Computed values

## Cs2Rb3LiI6 (C2/m, no. 12)
r²SCAN+rVV10 results
energy above hull: 71 meV/atom
cohesive energy: 2.82 eV/atom
density: 3.74 g/cm³
formation energy with spin-orbit coupling: -1.606 eV/atom

## LaPdGe2 (Cmcm)
r2SCAN results
mean Bader basin volume (La): 22.5 Å³
mean Bader basin volume (Pd): 20.3 Å³
mean Bader basin volume (Ge): 21.0 Å³

## TbCo2B2 (I4/mmm, no. 139)
r2SCAN results
plasma frequency: 4.32 eV
rms Fermi velocity: 5.47 ×10⁵ m/s
resistivity times mean free path: 14.7 ×10⁻¹⁶ Ω m²
lowest plasma frequency: 3.86 eV
highest plasma frequency: 5.13 eV
resistivity times mean free path along best axis: 10.1 ×10⁻¹⁶ Ω m²

## SrAgSn (Pnma)
r2SCAN results
states at the Fermi level: 0.54 per eV per atom